Calculated properties

formula & space group & functional & result \\
\hline
C6H6IKO4S & P2_1/c & r²SCAN+rVV10 & mean Bader charge (K) 0.89 e; mean Bader charge (H) 0.26 e; mean Bader charge (C) -0.09 e; mean Bader charge (O) -1.37 e; mean Bader charge (S) 3.44 e; mean Bader charge (I) 0.13 e \\
Zr2ZnGa9 & P4/mmm & DFT-r2SCAN & mean Bader charge (Zr) 1.30 e; mean Bader charge (Zn) 0.15 e; mean Bader charge (Ga) -0.30 e \\
zinc-blende BeSe & F-43m & DFT-r2SCAN & mean Bader charge (Be) 1.64 e; mean Bader charge (Se) -1.64 e \\
lead(II) selenide & P6_3mc & r²SCAN+rVV10 & mean Bader charge (Pb) 0.93 e; mean Bader charge (Se) -0.93 e \\